Computed values

Crystal & Symmetry & Theory & Average volume per atom [A^3/atom] \\
\hline
Cu2AgP2 & P-1 & r2SCAN+rVV10 & 15.3 \\